Calculated properties

CoCuAl intermetallic in I4mm by LDA (VWN) => near-Fermi-level density of states (DOS, window half-width ≈ 0.2 eV) 0.497 states/eV per atom, Fermi-surface average of vF 3.764 10⁵ m/s
Nb2Co3Mo in R-3m by HISS => near-Fermi-level density of states (DOS, window half-width ≈ 0.2 eV) 0.468 states/eV per atom
Sn2SiGe5C2 in Cm, -1% biaxial strain in the (001) plane by PBEsol => near-Fermi-level density of states (DOS, window half-width ≈ 0.2 eV) 0.124 states/eV per atom, strain-induced change in total energy 1.822 meV atom⁻¹, average in-plane normal stress (+ tensile, − compressive) -1.297 GPa
Pd₄InGa₅ intermetallic in Cm, +4.5% shear, axes [010] and [100] by PBEsol => near-Fermi-level density of states (DOS, window half-width ≈ 0.2 eV) 0.286 states/eV per atom, strain-induced change in total energy 4.181 meV atom⁻¹, τ 1.866 GPa
ZnY2Pd3 in P4/mmm, +2% biaxial strain in the (001) plane, other dimensions held by SG4 (remark: doubtful: the k-mesh, or the interpolation on it, may be too coarse) => near-Fermi-level density of states (DOS, window half-width ≈ 0.2 eV) 0.509 states/eV per atom, strain-induced change in total energy 10.12 meV atom⁻¹, average in-plane normal stress (+ tensile, − compressive) 4.420 GPa
NiAu₂ intermetallic in C2/m by PBEsol => near-Fermi-level density of states (DOS, window half-width ≈ 0.2 eV) 0.828 states/eV per atom, spin polarization near EF -39.27 %, GH 40.69 GPa, Young's modulus E in the Hill approximation 113.7 GPa, maximum atom-resolved spin moment 0.298 μB, Voigt-Reuss-Hill Poisson ratio ν_VRH 0.398
Co₂Pt₅Ni₃ intermetallic in C2/m by PBEsol+SOC => near-Fermi-level density of states (DOS, window half-width ≈ 0.2 eV) 1.308 states/eV per atom, maximum atom-resolved spin moment 1.871 μB, magnitude of the largest atomic orbital magnetic moment 0.098 μB
La3Li2Sn2 in Immm by vdW-DF2 => near-Fermi-level density of states (DOS, window half-width ≈ 0.2 eV) 1.015 states/eV per atom